Simulation summary

- Mg in place of one Sc atom 2.6 Å below the Sc-terminated ScSi(010) surface, axes c < a < b: rev-vdW-DF2 (remark: run without spin, though it may be magnetic) height of Mg relative to the top atomic plane of the clean surface -2.75 Å, Mg offset from the lattice site 0.12 Å, shortest Mg–Si distance 2.71 Å, shortest Mg–Sc distance 3.25 Å, Bader effective charge of Mg 1.50 e, greatest distance moved by a host atom 0.07 Å
- Mg in place of one Si atom in the top plane of the Si-terminated hexagonal MoSi2(10-11) surface: rev-vdW-DF2 height of Mg relative to the top atomic plane of the clean surface 0.40 Å, Mg offset from the lattice site 0.41 Å, shortest Mg–Si distance 2.71 Å, shortest Mg–Mo distance 2.87 Å, Bader effective charge of Mg 1.28 e, greatest distance moved by a host atom 0.23 Å